DFT results

Sn(OH)3-OSn(OH)3 + NH2OH(aq) (Sn–O cleavage, attack via the etchant's O, SnO2 cluster model), plus 3 explicit H2O, etchant conc. 1 M, route beginning with attachment of the incoming group to the metal
functional: ωB97M-V/SMD//B3LYP-D4
remark: this method missed its lab check; includes the metal's uptake of water; the metal may hold too few waters; forms with a further bridge, which can be much lower, were left out
electronic energy of the third intermediate relative to the separated reactants (with the bond whole and a new group other than water on the metal): -131.5 kJ/mol
electronic energy of the post-reactive complex measured from the reactants at infinite separation: -140.3 kJ mol⁻¹

attack by H2O2, with retention of its O–O bond, that ruptures the Y–O bond of an YCl2(H2O)-OY(OH)2(H2O) cluster representing Y2O3 in aqueous medium, plus 3 explicit H2O, etchant conc. 1 M, route beginning with attachment of the incoming group to the metal
functional: ωB97M-V/SMD//B3LYP-D4
remark: this method missed its lab check; includes the metal's uptake of water; the metal may hold too few waters; forms with a further bridge, which can be much lower, were left out
electronic energy of the third intermediate relative to the separated reactants (with the bond whole and a new group other than water on the metal): -151.2 kJ/mol
electronic energy change from the isolated reactants to the fourth TS (cleavage of the yttrium–oxygen bond): -132.9 kJ mol⁻¹
electronic energy of the post-reactive complex measured from the reactants at infinite separation: -150.9 kJ mol⁻¹

aqueous-phase F⁻ attack that cleaves the Si–N bond of the SiN_x model cluster Si(NH2)2F-NHSiH3, 4 additional explicit H₂O, etchant at 1 mol L⁻¹, associative reaction path
functional: ωB97M-V/SMD//B3LYP-D4
remark: this method missed its lab check
electronic energy ΔE of the third reaction intermediate (adduct) measured from the separated reactants: -67.5 kJ mol⁻¹
ΔE_elec(separated reactants → TS4, H transfer): -36.5 kJ mol⁻¹
electronic energy of INT4 (adduct) relative to the separated reactants: -50.1 kJ mol⁻¹
TS5 electronic energy for the Si–N scission step referenced to the reactants at infinite separation: -36.6 kJ mol⁻¹
electronic energy of the post-reactive complex measured from the reactants at infinite separation: -103.9 kJ mol⁻¹